## Ni6GeB2 (space group Immm)
DFT-r2SCAN results
intraband plasma frequency: 2.94 eV
Fermi-surface rms average of v_F: 2.35 ×10⁵ m/s
ρ_0λ product: 15.0 ×10⁻¹⁶ Ω m²
minimum plasma frequency: 2.81 eV
ω_p,max: 3.05 eV
resistivity scaling figure of merit ρλ for the best axis: 14.3 ×10⁻¹⁶ Ω m²

## CsCl-type USb
r2SCAN+rVV10 results
intraband plasma frequency: 1.34 eV
Fermi-surface rms average of v_F: 3.05 ×10⁵ m/s
ρ_0λ product: 91.5 ×10⁻¹⁶ Ω m²
spin polarisation of the current: 17 %

## Ca2CoPt4Ge3 (space group P-4m2)
DFT-r2SCAN results
intraband plasma frequency: 3.35 eV
Fermi-surface rms average of v_F: 3.69 ×10⁵ m/s
ρ_0λ product: 17.4 ×10⁻¹⁶ Ω m²
minimum plasma frequency: 1.94 eV
ω_p,max: 3.87 eV
resistivity scaling figure of merit ρλ for the best axis: 12.9 ×10⁻¹⁶ Ω m²

## Y3RhPd2In2Sn (space group Amm2)
DFT-r2SCAN results
intraband plasma frequency: 3.31 eV
Fermi-surface rms average of v_F: 3.52 ×10⁵ m/s
ρ_0λ product: 18.3 ×10⁻¹⁶ Ω m²
minimum plasma frequency: 2.68 eV
ω_p,max: 4.15 eV
resistivity scaling figure of merit ρλ for the best axis: 11.0 ×10⁻¹⁶ Ω m²